Computed values

| Crystal | Space group | System | Functional | Remark | IP [eV] |
|---|---|---|---|---|---|
| YHBrI | P$\bar{3}$m1 | ultrathin sheet, 3 layers | r²SCAN+D3(BJ) | doubtful | 6.28 |